## beta-mercury sulfide(1 1 0) slab, 4.2-Å-thick slab
DFT-PBE results
ionization potential (IP): 5.5 eV
expt.: HgS (phase not stated): ionisation energy 5.9 eV (photoelectric threshold)